Calculated properties

Task: estimate the DFT-PBEsol result for PtCo5Al6 (#65) (at 2 GPa).
Answer: V/N 11.7 A^3/atom

Task: estimate the SevenNet-0 (machine-learned potential) result for IrHgSe4 (#10).
Answer: ΔEf -0.18 eV atom⁻¹